zinc-blende indium monoarsenide, silicon at an interstitial site (Siᵢ), net charge +2 e by DFT-PBEsol => interatomic separation r(Si-As) for the 4 As atoms closest to Si 2.59 angstrom, interatomic separation r(Si-In) for the 6 In atoms closest to Si 3.21 angstrom
an isolated pair of neutral N and Ru atoms, lowest electronic state found, spin-unrestricted by scalar-relativistic r2SCAN => expectation value of S² at a separation of 0.45 Å 0.77, expectation value of S² at a separation of 0.5 Å 0.77, expectation value of S² at a separation of 0.6 Å 0.75, expectation value of S² at a separation of 0.7 Å 0.75, expectation value of S² at a separation of 0.8 Å 0.75, expectation value of S² at a separation of 0.9 Å 0.75
antipolar Pbca phase of Hf₀.₅Zr₀.₅O₂ with Ca substituted on 3.12% of the cation sites and 1.56% of the O sites vacant for charge compensation, film constrained in plane to the (001) net of the polar phase, biaxially strained by +1%, own lowest-energy orientation, alloy modeled by one Zr₁₆Hf₁₅CaO₆₃ SQS by r2SCAN+rVV10 => ECN of Ca 6.0, mean bond length of calcium atoms 2.311 angstrom, ECN of Hf 6.7, mean bond length of hafnium atoms 2.133 angstrom, ECN of Zr 6.7, mean bond length of zirconium atoms 2.152 angstrom
bare Ru(0001), C atom (in C2H5; bonded to 2 H and C, and to 3 Ru of the surface; one of 2 alike) of the adsorbed product of the step ZnEt* → Zn* + Et* (earlier: ZnEt2 dissociates at its bond to Et), coverage 0.99 per nm² by PBEsol ΔSCF on r2SCAN+rVV10 geometries (remark: its lab check passed, but had no case like this; the product may have lower forms) => C 1s core-level binding energy relative to EF (calibrated against one experimental peak) 284.58 eV
a-InGaZnO₄ cooled at a rate of 270 × 10¹² K/s, O atom (bonded to 1 In and 2 Ga; 2.75 Å from the defect) at an O vacancy (charge 0; the missing O was bonded to 2 In and 1 Zn; nearest metals Zn at 1.7 Å, In at 1.8 Å, In at 2.3 Å, Ga at 3.2 Å and Ga at 3.2 Å) by LAK on r2SCAN geometries (remark: such values missed their lab check; a learned potential made the glass; the sign means little, as η is near 1) => C_Q(¹⁷O) 4.16 MHz
Langmuir–Hinshelwood step AlF(a) + H(a) → Al(a) + HF(a) on the (211) face of Rh by harmonic transition-state theory on r2SCAN+rVV10//rev-vdW-DF2 (remark: the same calculation in rev-vdW-DF2 missed its lab check on barriers; the slab's lower magnetic state isn't used) => log10 k_fwd (s⁻¹ per site, unit coverages) at 200 °C -9.5, log10 k_fwd (s⁻¹ per site, unit coverages) at 300 °C -5.5, log10 k_fwd (s⁻¹ per site, unit coverages) at 400 °C -2.7, log10 kb (s⁻¹ per site, unit coverages) at 300 °C 12.2
β-Si₃N₄(0001), surface coverage 6.0 NH₂ nm⁻² and 6.0 NH nm⁻², reaction N-SiH2(NHtBu)* + NH3 → N-SiH2(NH2)* + tBuNH2 (co-reactant's ligand exchange; following N-H* + SiH2(NHtBu)2 → N-SiH2(NHtBu)* + tBuNH2; the grafted Si is bonded to one NH of the surface), lateral cell area of 1.50 nm² by r2SCAN+rVV10 => bond distance of the new Si-N bond in the product state 1.72 angstrom
gas-phase reaction As(OtBu)3 + NH3 → As(NH2)(OtBu)2 + tBuOH by r2SCAN-D4//PBE0-D3(BJ) (remark: not checked against measurements) => reaction enthalpy change, ΔH_rxn (298 K) 26.6 kJ mol⁻¹